DyY in P-6m2 | DFT-LDA | unit-cell edge length a 3.479 angstrom | lattice constant c 5.501 angstrom | volumetric mass density 7.242 g/cc | mean nearest-neighbor separation 3.406 angstrom
WMoO6 in P21, [010] axis strained uniaxially by -1.5% | HSE06@PBE | calculated E_g 3.14 eV
SnPBr in P3m1 | r2SCAN+rVV10 | E_form -0.30 eV/atom
KCdSb in P4/nmm, biaxial ε_∥ = -3%, (001) plane | DFT-LDA (remark: without LO-TO splitting) | top zone-centre optical mode 164 cm^-1
NaCl-type aluminum monophosphide | GGA-PBEsol | near-Fermi-level density of states (DOS, window half-width ≈ 0.2 eV) 0.333 states/eV per atom | Fermi-surface average of v_F 6.649 10⁵ m/s | G_VRH 47.30 GPa | VRH Young's modulus 123.9 GPa | second-order elastic constant C11 206.3 GPa | second-order elastic constant C12 60.02 GPa
Na2O in Pn-3m, on the lattice of Ag2O | GGA-PBEsol | mean nearest-neighbor separation 2.039 angstrom | mean distance between the sodium site and the 2 closest atoms 2.039 angstrom
NaLiAs2Se4 in Cm | GGA-PBEsol | unit-cell edge length a 5.592 angstrom | b-axis lattice constant 5.485 angstrom | lattice constant c 11.72 angstrom | volumetric mass density 4.590 g/cc | mean nearest-neighbor separation 2.470 angstrom | conventional-cell β 93.86 degrees
Al3P2As in Imm2 | PET-OMat-S (machine-learned potential) | volume per atom 21.7 A^3/atom
ScPb2NbO6 in Amm2, -1.5% biaxial strain in the (001) plane, other dimensions held | BLYP | harmonic mean of the directional hole effective masses 0.594 m_0
NbSi2C3 in P3m1 | PET-OMat-S (machine-learned potential) | volume per atom 11.8 A^3/atom
ZnAg3 in Cmmm | GGA-PBEsol | calculated E_g 0.00 eV
Ta2TiC3 in P-3m1 | r²SCAN (remark: doubtful: it includes the strain energy of another functional's geometry) | E_form -0.87 eV/atom
magnesium monosulfide (MgS) in P63mc | GGA-PBE | volumetric mass density 2.030 g/cc | mean nearest-neighbor separation 2.463 angstrom | unit-cell edge length a 4.036 angstrom | lattice constant c 13.07 angstrom | mean distance between the magnesium site and the 4 closest atoms 2.465 angstrom [measured: MgS (Fm-3m): density 2.68 g/cm³ (pycnometry)]
Pb2SnS2Se in P3m1 | GGA-PBE | unit-cell edge length a 4.258 angstrom | lattice constant c 10.45 angstrom | volumetric mass density 6.846 g/cc | mean nearest-neighbor separation 2.974 angstrom
Zn2SnSiO6 in R3, +2% biaxial strain in the (0001) plane | HSE06@PBE | calculated E_g 3.54 eV
Cu2NiTi3S8 in R-3m, biaxial ε_∥ = +0.8%, (0001) plane | GGA-PBE | near-Fermi-level density of states (DOS, window half-width ≈ 0.4 eV) 0.412 states/eV per atom | degree of spin polarisation around E_F 11.71 % | highest spin magnetic moment among all atomic sites 0.816 μB | strain energy per atom 0.933 meV per atom | average in-plane stress (tensile positive) 1.171 GPa
L12 Ni3Pt in Pm-3m | GGA-PBE | near-Fermi-level density of states (DOS, window half-width ≈ 0.2 eV) 1.634 states/eV per atom | Fermi-surface average of v_F 2.509 10⁵ m/s | degree of spin polarisation around E_F -67.34 % | G_VRH 90.93 GPa | VRH Young's modulus 237.6 GPa | second-order elastic constant C11 282.7 GPa
Si5C4Ge in Cm, +6.75% shear strain between [100] and [010] | GFN1-xTB (tight binding) | strain energy per atom 13.86 meV per atom | shear stress τ 4.927 GPa
Mo4S6SeTe in Pm, external pressure of 8 GPa | PBE+D3(BJ) (remark: doubtful: the gap is so narrow that the bands may be crossed or inverted) | calculated E_g 0.13 eV
rutile copper difluoride in P42/mnm, biaxial ε_∥ = +2.4%, (001) plane | r2SCAN+D3(BJ)-ATM | total magnetic moment per atom 0.33 μ_B/atom
TaMo3S8 in Pmm2, ε = -2.4% along [001], all other strain components zero | r2SCAN+D3(BJ) | mean nearest-neighbor separation 2.396 angstrom | shortest Ta–neighbor distance in the first coordination shell 2.425 angstrom | distance from Ta to its farthest first-shell neighbor 2.426 angstrom
Ca3SeTe2 in P-6m2 | rev-vdW-DF2 | E_form -1.77 eV/atom
Al2PSb in P3m1, [11-20] axis strained uniaxially by -3% | CHGNet 0.3.0 (machine-learned potential) (remark: without LO-TO splitting) | top zone-centre optical mode 360 cm^-1
Ta3Zr5Si8 in Pmm2 | PET-OMat-S (machine-learned potential) | lowest Γ-point phonon frequency excluding acoustic modes (imaginary reported as negative) -65.94 cm^-1
Pb7Bi2VO12 in C2 | PBE+U | volume per atom 21.7 A^3/atom
TiSn3O8 in Immm | GGA-PBE | distance from Ti to its farthest first-shell neighbor 2.025 angstrom
In3GaAl2N6 in P3m1, biaxial ε_∥ = +0.5%, (10-10) plane | PET-OMat-S (machine-learned potential) | volume per atom 13.6 A^3/atom
Sn3S2Se4 in C2/m, biaxial ε_∥ = +0.5%, (100) plane | PBE+D3(BJ) | calculated E_g 0.60 eV
NbMoSe2Te2 in P3m1 | PBE+D3(BJ) | volumetric mass density 7.396 g/cc | mean nearest-neighbor separation 2.624 angstrom | unit-cell edge length a 3.446 angstrom | lattice constant c 13.14 angstrom | mean distance between the niobium site and the 6 closest atoms 2.676 angstrom
PtCoB2 in Pmn21, on the lattice of FeCoB2 | r2SCAN+rVV10 | calculated E_g 0.00 eV
hcp osmium, biaxial ε_∥ = +0.75%, (0001) plane | GGA-PBEsol (remark: without LO-TO splitting) | top zone-centre optical mode 223 cm^-1
Pt4GeSi in C2/m, external pressure of 6 GPa | GGA-PBE | near-Fermi-level density of states (DOS, window half-width ≈ 0.2 eV) 0.244 states/eV per atom